Calculated properties

At the r2SCAN level, Hg4O2TeS [#8] (remark: doubtful: the cell and its end members may not have kept one structure) shows an excess enthalpy over a mechanical mixture of Cm Hg2OS and Cm Hg2OTe of 1.387 meV/atom.